Simulation summary

At the r²SCAN level, Zr2MoIn (001) (P4/mmm) (remark: on the Zr side of (001), N next to Zr, H to Mo and Zr) shows a r²SCAN co-adsorption energy of adjacent NH3 fragments of -2.33 eV.
According to r²SCAN, SrGa2 (10-11) (P6/mmm) (remark: on (10−11), N next to Sr, H to Ga) has a r²SCAN co-adsorption energy of adjacent NH3 fragments of -0.53 eV.
According to r²SCAN, Hf3Ni4Ge4 (121) (Immm) (remark: on (121), next to Hf and Ni) has a r²SCAN co-adsorption energy of adjacent NH3 fragments of -2.03 eV.
According to r²SCAN, ZnMo2O4 (110) (Ima2) (remark: on (110), N next to Mo, H to O) has a r²SCAN co-adsorption energy of adjacent NH3 fragments of -1.11 eV.
According to r²SCAN, Ca7Pb3O2 (010) (Cmmm) (remark: on (010), N next to Ca and Pb, H to Pb) has a r²SCAN co-adsorption energy of adjacent NH3 fragments of -0.11 eV.
According to r²SCAN, Gd3HgC (100) (Pm-3m) (remark: on the Gd2C side of (100), N next to Gd, H to C) has a r²SCAN co-adsorption energy of adjacent NH3 fragments of -1.78 eV.
At the r²SCAN level, the (100) surface of Ce3AsS3 (P213) (remark: on (100), N next to Ce, H to As) shows a r²SCAN co-adsorption energy of adjacent NH3 fragments of -1.43 eV.
According to r²SCAN, antiperovskite Sr3PbO (211) (Pm-3m) (remark: on (211), N next to Sr, H to O) has a r²SCAN co-adsorption energy of adjacent NH3 fragments of -0.14 eV.
According to r²SCAN, B1 ZrN (100) (remark: on (100), N next to Zr, H to N) has a r²SCAN co-adsorption energy of adjacent NH3 fragments of -0.15 eV.
At the r²SCAN level, Ho2PSe (010) (Pmmn) (remark: on (010), next to Ho) shows a r²SCAN co-adsorption energy of adjacent NH3 fragments of -0.40 eV.
According to r²SCAN, the (103) surface of Sc3AsS2 (Immm) (remark: on (103), next to Sc) has a r²SCAN co-adsorption energy of adjacent NH3 fragments of -0.01 eV.
At the r²SCAN level, MnCo2Ga4 (0001) (R-3m) (remark: on (0001), next to Ga) shows a r²SCAN co-adsorption energy of adjacent NH3 fragments of -0.38 eV.
According to r²SCAN, LiLaCuGe2 (103) (I-4m2) (remark: on the LiGe side of (103), N next to La, H to Ge and Li) has a r²SCAN co-adsorption energy of adjacent NH3 fragments of -0.72 eV.
According to r²SCAN, MgCoGa2 (010) (Cmcm) (remark: on (010), N next to Ga and Mg, H to Co) has a r²SCAN co-adsorption energy of adjacent NH3 fragments of -0.98 eV.
According to r²SCAN, Sc2InS (10-10) (P6_3/mmc) (remark: on (10−10), N next to Sc, H to In and Sc) has a r²SCAN co-adsorption energy of adjacent NH3 fragments of -1.59 eV.
According to r²SCAN, Y2InS (10-10) (P6_3/mmc) (remark: on (10−10), next to Y) has a r²SCAN co-adsorption energy of adjacent NH3 fragments of -2.14 eV.